| formula | case | method | remark | mean initial-state ΔEB(O 1s) relative to the same atoms with no defect [eV] |
|---|---|---|---|---|
| amorphous In-Zn oxide (In:Zn = 5:1) | 11 O atoms (those within 4 Å of the defect) at an O vacancy (charge 0; the missing O was bonded to 4 In; nearest metals In at 2.0 Å, In at 2.1 Å, In at 2.3 Å, In at 2.4 Å and In at 3.5 Å) | r²SCAN | not checked against measurements; a learned potential made the glass; it may ionize in a larger cell | 0.06 |
| amorphous oxide with a metal composition of In:Ga:Zn = 5:1:6 | 12 O atoms (those within 4 Å of the defect) at an O vacancy (charge 0; the missing O was bonded to 1 In, 1 Ga and 2 Zn; nearest metals Ga at 1.5 Å, In at 2.0 Å, Zn at 2.1 Å, Zn at 2.8 Å and Zn at 2.9 Å) | r²SCAN | not checked against measurements; a learned potential made the glass | -0.11 |
| non-crystalline InGaZnO4 formed by cooling at 270 kelvin per picosecond | 11 non-hydroxyl O atoms (those within 4 Å of the defect) at interstitial H (charge -1; as a hydroxyl; nearest metals Ga at 2.4 Å, In at 2.5 Å, Zn at 2.5 Å, In at 2.8 Å and In at 2.8 Å) | r²SCAN | not checked against measurements; a learned potential made the glass; metals trap two of the electrons, and in HSE06 such forms are almost never as stable as charge +1; includes a lasting rearrangement of the glass; without the cell's charged background, about 0.2 eV higher per unit of positive charge | -0.22 |
| Ga2O3 (amorphous) | 12 O atoms (those within 4 Å of the defect) at interstitial H (charge -1; as H on metal; nearest metals Ga at 1.6 Å, Ga at 1.9 Å, Ga at 2.8 Å, Ga at 2.9 Å and Ga at 2.9 Å) | r²SCAN | not checked against measurements; a learned potential made the glass; usually not the lowest form at this charge; without the cell's charged background, about 0.2 eV higher per unit of positive charge | -0.12 |